1. Sc2In2GaN5 (R-3m): MACE-MPA-0 (machine-learned potential) Voigt–Reuss–Hill shear modulus 91.78 GPa, Hill Young's modulus EH 235.1 GPa, elastic tensor component C11 332.6 GPa, elastic tensor component C12 129.8 GPa, elastic tensor component C13 84.87 GPa, elastic tensor component C33 346.9 GPa
2. CaSnSe2 (P4/mmm): SevenNet-l3i5 (machine-learned potential) Voigt–Reuss–Hill shear modulus 22.48 GPa, Hill Young's modulus EH 57.64 GPa, elastic tensor component C11 73.98 GPa, elastic tensor component C12 39.79 GPa, elastic tensor component C13 19.24 GPa, elastic tensor component C33 92.83 GPa
3. Ce2Fe3CoP4 (C222): MACE-MPA-0 (machine-learned potential) Voigt–Reuss–Hill shear modulus 75.04 GPa, Hill Young's modulus EH 188.9 GPa, maximum zone-centre phonon frequency ω_max of the modelled cell 381.2 cm⁻¹, Poisson's ratio (Hill) 0.259, longitudinal sound velocity vl (polycrystalline) 5.678 km s⁻¹, aggregate shear-wave velocity VS 3.238 km s⁻¹
4. KAgAlF6 (C2): SevenNet-l3i5 (machine-learned potential) (remark: doubtful) Voigt–Reuss–Hill shear modulus 12.37 GPa, Hill Young's modulus EH 32.80 GPa, Poisson's ratio (Hill) 0.326, longitudinal sound velocity vl (polycrystalline) 3.878 km s⁻¹, aggregate shear-wave velocity VS 1.971 km s⁻¹, ΘD (elastic) 257.3 K
5. LaZrAs2 (R-3m): MACE-MPA-0 (machine-learned potential) Voigt–Reuss–Hill shear modulus 57.23 GPa, Hill Young's modulus EH 142.2 GPa, elastic tensor component C11 156.4 GPa, elastic tensor component C12 43.79 GPa, elastic tensor component C13 69.03 GPa, elastic tensor component C33 152.7 GPa
6. In2GaPAs2 (Imm2): PET-OMAD-S (machine-learned potential) Voigt–Reuss–Hill shear modulus 28.97 GPa, Hill Young's modulus EH 74.88 GPa, Poisson's ratio (Hill) 0.292, Vickers hardness HV from an empirical formula 4.375 GPa, longitudinal sound velocity vl (polycrystalline) 4.336 km s⁻¹, aggregate shear-wave velocity VS 2.349 km s⁻¹
7. Hf2Zr2O (P-3m1): SevenNet-l3i5 (machine-learned potential) (remark: doubtful: the cell is unstable against strain in DFT) Voigt–Reuss–Hill shear modulus 38.09 GPa, Hill Young's modulus EH 105.4 GPa, elastic tensor component C11 219.2 GPa, elastic tensor component C12 124.7 GPa, elastic tensor component C13 125.9 GPa, elastic tensor component C33 178.2 GPa
8. Cd2HgZnTe4 (P3m1): PBEsol Voigt–Reuss–Hill shear modulus 15.48 GPa, Hill Young's modulus EH 41.46 GPa, elastic tensor component C11 63.65 GPa, elastic tensor component C12 33.84 GPa, elastic tensor component C13 28.66 GPa